r2SCAN meta-GGA run on Sc6Sb3AsSe2 in C2/m finished: L* (CIELAB colour) = 67, a* value = 0.00, yellowness (b*) = -4, chroma in the CIE L*a*b* colour space = 4
r2SCAN meta-GGA run on Ca2Cu2Zn in C2/c (remark: metallic, and in good metals electrons carry most of the heat) finished: ratio of bulk to shear moduli (K/G) = 2.46, longitudinal wave speed cL = 4.25 km s⁻¹, transverse speed of sound = 2.18 km s⁻¹, average speed of sound = 2.45 km s⁻¹, Debye temperature = 266 K, κph,min = 0.64 W/(m K)
r²SCAN+U run on Mn2VO5 in C2/c finished: mean Bader effective charge QB of Mn = 1.74 e, mean Bader effective charge QB of V = 2.29 e, mean Bader effective charge QB of O = -1.15 e
r2SCAN meta-GGA run on Ni8Zn2As in Immm finished: net magnetization = 0.00 μB per atom
r2SCAN meta-GGA run on NaPtIrO4 in Imma finished: distance between the nearest platinum and oxygen atoms = 2.04 Å, distance between the nearest iridium and oxygen atoms = 2.07 Å, distance between the nearest sodium and oxygen atoms = 2.25 Å
HSE06 hybrid DFT run on K2HoYSe4 in P2/m (remark: 4f levels left out) finished: calculated smallest direct gap = 2.74 eV
HSE06 hybrid DFT run on Sr3Ga8Ti3O20 in P-1 finished: maximum absolute site-projected moment within Ti spheres = 0.67 Bohr magnetons
r2SCAN meta-GGA run on FeGe2 in P42/mnm finished: distance between the nearest iron and germanium atoms = 2.30 Å